First-principles data

hexagonal SeZr₂ in P6₃/mmc
functional: vdW-DF3-opt1
density of states within about 0.2 eV of the Fermi level: 0.521 states/eV per atom